Calculated properties

crystal; symmetry; system; theory; ¹³C isotropic hyperfine parameter a_iso [MHz]; anisotropic ¹³C HFC A_aniso (A∥ = A_iso + 2A_aniso) [MHz]; site spin magnetisation (Voronoi-cell integration) [electrons]; atomic s spin population ρ_s (PAW sphere) [electrons]; spin-up minus spin-down p occupation in the atom's PAW sphere [electrons]
4H-SiC; P63mc; Ga on Si's site next to O on C's site, 4H polytype, charge 0, spin 1/2, on the hexagonal site of Si and the quasi-cubic site of C, about C1 symmetry, nucleus: C with 4 Si at 1.88 to 1.89 Å, 4.58 Å from the atom with the most spin; HSE06; 29.9; 1.28; 0.017; 0.004; 0.007